GAM run on In6P3SbAs2 (C2/m, No. 12) (remark: doubtful: the cell and its end members may not have kept one structure) finished: energy of mixing from In2PSb and In2PAs in the C2/m structure = 7.156 meV/atom